First-principles data

Task: estimate the HSE06//r²SCAN+rVV10 result for OH/H-terminated AlN(10-10) (OH on every top Al, H on every top N) with 2.2 OH nm⁻² exchanged for Br (in-plane supercell area: 0.93 nm2) (remark: the starting surface has a lower form).
Answer: valence band edge of the top half of the slab, referenced to the vacuum level -8.01 eV and E_CBM − E_vac for the slab's top half -2.27 eV

Q: What does HSE06-D3(BJ)//r²SCAN+rVV10 give for the reaction O-SnI3* + H2O → O-SnI2(OH)* + HI (co-reactant's ligand exchange; following O-H* + SnI4 → O-SnI3* + HI; the grafted Sn is bonded to one O and one OH of the surface) on hydroxylated rutile SnO2(110), with 4.7 terminal OH and 4.7 bridging OH per nm² (computational cell spanning 1.29 nm^2) (remark: sensitive to the slab's thickness; the saddle may be that of another motion)?
A: The calculated band gap of the thin slab at the transition state (surface states included) is 1.69 eV.

Task: estimate the RPBE//rev-vdW-DF2 result for the reaction Ru(C2H5)Cp(CO)2* → Ru(C2H5)Cp(CO)* + CO* on Ru(10-15) precovered with 11.8 H per nm² (periodic surface cell of 1.69 square nanometres) (remark: the saddle has no imaginary mode on a rigid slab; it binds differently on the clean surface).
Answer: ΔΔE_TS (covered − clean, each vs. gas phase) 1.57 eV

Task: estimate the rev-vdW-DF2 result for SiH3SiH2SiH2 adsorbed on Si-terminated C54-TiSi2(111) precovered with 3.9 (Cp) per nm² (periodic surface cell of 1.82 square nanometres) (remark: an adsorbed state may be short-lived; the layer has a lower arrangement that the search missed).
Answer: net QTAIM charge on the adsorbate -0.08 e, adsorbate-induced work function change -0.08 eV and ω_max of the adsorbate (harmonic) 2164 cm^-1

Q: What does DFT (r2SCAN) give for cubic palladium in Fm-3m (pure shear stress on the (111) plane in the [-1-12] direction) (remark: a lower, probably false magnetic state was set aside; past the first instability in r2SCAN)?
A: The strain energy at 23.6% shear strain is 82.2 meV/atom, the strain energy at 24.5% shear strain is 87.4 meV/atom, the strain energy at 25.4% shear strain is 92.8 meV/atom, the strain energy at 26.2% shear strain is 98.0 meV/atom, the strain energy at 28% shear strain is 108.7 meV/atom and the strain energy at 31.5% shear strain is 129.5 meV/atom.

Task: estimate the DFT (r2SCAN) result for N on B's site next to N on B's site in h-BN in P63/mmc (at the measured lattice, charge 0) (remark: such values missed their lab check).
Answer: N 1s binding energy shift relative to defect-free bulk in the initial-state approximation (single atom 0.9 Å from the defect centre) 2.40 eV, N 1s core-electron binding energy shift ΔCEBE referenced to defect-free bulk (initial-state model, mean of 2 atoms at a distance of 1.2 Å from the defect centre) 3.92 eV, N 1s core-electron binding energy shift ΔCEBE referenced to defect-free bulk (initial-state model, mean of 2 atoms at a distance of 1.9 Å from the defect centre) 1.39 eV, N 1s core-electron binding energy shift ΔCEBE referenced to defect-free bulk (initial-state model, mean of 2 atoms at a distance of 2.6 Å from the defect centre) 1.52 eV, N 1s binding energy shift relative to defect-free bulk in the initial-state approximation (single atom 3.1 Å from the defect centre) 0.22 eV and N 1s binding energy shift relative to defect-free bulk in the initial-state approximation (single atom 3.3 Å from the defect centre) -0.23 eV

Task: estimate the r²SCAN molecular dynamics result for the recoil ejection of P from the surface of uncovered InP(110) substrate (6.967 eV recoil of an P lying 0.01 Å below the topmost atom (3 P-In bonds to the surface) at 50° to the outward normal, random open azimuth, 1.47 nm² supercell, 0 K, one trajectory).
Answer: force on P at 12.78 fs (positive back toward the surface) -0.47 eV/Å, force on P at 24.53 fs (positive back toward the surface) 0.41 eV/Å, force on P at 37.75 fs (positive back toward the surface) 1.75 eV/Å, force on P at 50.39 fs (positive back toward the surface) 1.64 eV/Å, force on P at 67.21 fs (positive back toward the surface) 1.24 eV/Å and force on P at 92.42 fs (positive back toward the surface) 0.69 eV/Å

Q: What does hybrid DFT (HSE06) give for Mo_i in orthorhombic disilicon dinitride oxide in Cmc2_1 (lowest-energy state along the hop path) (remark: a rival form or path lies close; not checked against measurements)?
A: The relaxation volume for q = +2, EF at the VBM is -1.8 Å³ and the relaxation volume ΔV_rel of the +2 charge state, Fermi energy at the conduction band edge is 16.8 Å³.

Q: What does DFT (r2SCAN) give for an O atom (bonded to 3 In and 1 Ga; 3.39 Å from the defect) at an O vacancy holding two H (charge +2; as one H on metal and a hydroxyl; the missing O was bonded to 4 In; nearest metals In at 2.1 Å, In at 2.2 Å, In at 2.5 Å, In at 2.6 Å and Ga at 3.6 Å) in amorphous indium-gallium oxide (2:1 In:Ga) (remark: not checked against measurements; a learned potential made the glass; without the cell's charged background, about 0.2 eV higher per unit of positive charge; with the core hole its sign may differ)?
A: The initial-state O 1s core-level binding energy shift relative to the O average in the defect-free film is -0.19 eV and the initial-state O 1s core-level shift (CLS) from the same atom's binding energy in the pristine structure is 0.02 eV.

Task: estimate the RPBE result for Ru self-diffusion along the coincidence interface of Ru(0001) with N-terminated TiN(111) (matched at 16:13 surface cells, rotated by 13.9°, TiN strained by 0.3% and 0.3%) (remark: the same calculation in r2SCAN missed its lab check; an idealized interface).
Answer: Em^vac along [2-1-10] for Ru 2.01 eV, Em^vac along [01-10] for Ru 2.01 eV, Ru self-interstitial migration energy along [2-1-10] 1.40 eV and Ru self-interstitial migration energy along [01-10] 1.40 eV

Task: estimate the r²SCAN+rVV10 result for the reaction FeCl2(CO)* → FeCl2(CO)(g) at the added Fe atom (originally bonded to 4 Fe) on Fe(110) (one adatom) (in-plane supercell area: 1.44 nm2) (remark: not checked against measurements; a ligand lies nearer to the terrace than to the adatom; a state may be metastable).
Answer: desorption energy of the volatile etch product 5.17 eV

Task: estimate the PBEsol ΔSCF on r²SCAN+rVV10 geometries result for a Cl atom (in ClMoO2; bonded to Mo) of reacted MoO2Cl2 (split into ClMoO2 (on O and Y) and Cl (on Y)) on fluorinated bixbyite Y2O3(111) surface (3.1 bridging F/nm²) (at a coverage of 0.52/nm²) (remark: not checked against measurements; other products may be lower).
Answer: Cl 2p3/2 XPS chemical shift referenced to the Cl atom bonded to Mo in the free MoO2Cl2 molecule -1.76 eV